Simulation summary

Crystal, Space group, Case, Method, Remark, Result
Cl on O's site in amorphous In-Ga-Zn oxide (In:Ga:Zn = 2:1:2), -, "at an O site originally bonded to Ga at 1.82 Å, In at 2.17 Å, In at 2.27 Å, In at 2.31 Å", HSE06 (relaxed in HSE06), a learned potential made the glass; not checked against measurements; one site in one model, "reaction energy of filling the O vacancy (negative if favourable) (from ½Cl2, charge 0 when empty and +1 when filled, Fermi level at the conduction band minimum) -1.25 eV; reaction energy of filling the O vacancy (negative if favourable) (from ½Cl2, charge +2 when empty and +1 when filled, Fermi level at the conduction band minimum) -1.32 eV"
AlH3* → AlH2* + H* on W(110), -, -, r2SCAN+rVV10//rev-vdW-DF2, this method puts whole depositions too far uphill, reaction energy (each species adsorbed separately) -0.23 eV
the gas-phase reaction [Ga(OtBu)]2 → 2 Ga(OtBu), -, -, r2SCAN-D4//PBE0-D3(BJ), not checked against measurements, dissociation enthalpy at 298 K 117.5 kJ/mol
C2H6 adsorbed on freestanding graphene, -, "not dissociated, surface concentration 0.77E14 cm-2", r2SCAN+rVV10, -, shortest nonbonded distance from adsorbate H to surface C 2.92 Å; largest change in C-H bond length on adsorption 0.001 Å; largest change in C-C bond length on adsorption 0.000 Å
amorphous oxide with a metal composition of In:Ga:Zn = 5:1:6, -, "O atom (bonded to 2 In and 1 Zn; to 2 In and 2 Zn without the defect; 3.36 Å from the defect) at an O vacancy (charge 0; the missing O was bonded to 1 In and 3 Zn; nearest metals In at 1.5 Å, Zn at 1.5 Å, Zn at 2.4 Å, Zn at 2.9 Å and In at 3.5 Å)", HSE06 on r2SCAN geometries, such values missed their lab check; a learned potential made the glass; it may ionize in a larger cell, quadrupole coupling C_Q of ¹⁷O 2.92 MHz
cubic boron arsenide, F-43m, "substitutional Mo on the B site, charge state +1, 2 unpaired electrons, free-carrier scattering neglected, defect concentration 1 × 10²⁰ cm⁻³", r2SCAN + T-matrix and Boltzmann transport, this method missed its lab check on dopants that give free carriers; leaves out scattering by the defect's spin or reorientation, mean phonon-defect scattering rate (1.5 THz) 1.6 ns⁻¹; mean phonon-defect scattering rate (2 THz) 11 ns⁻¹; mean phonon-defect scattering rate (3 THz) 140 ns⁻¹; mean phonon-defect scattering rate (4 THz) 100 ns⁻¹; mean phonon-defect scattering rate (6 THz) 81 ns⁻¹; mean phonon-defect scattering rate (8 THz) 50 ns⁻¹
"(Ca, Ti)-codoped AlN in the rocksalt structure (4.17% and 4.17% of cation sites, respectively)", -, "σ = 0, single SQS configuration, Al44Ca2Ti2N48", HSE06 on r2SCAN+rVV10 geometries, not checked against measurements, highest filled level relative to the wurtzite phase's (aligned at the anions) 0.55 eV; lowest empty level relative to the wurtzite phase's (aligned at the anions) -0.70 eV
gaseous GeH2(OMe)2, -, name: dimethoxygermane, binary-encounter-Bethe (BEB) theory on Hartree-Fock orbitals with an ωB97M-V threshold, not checked against measurements, peak total electron-impact ionization cross section 12.4 Å²; electron energy at the peak of the ionization cross section 80 eV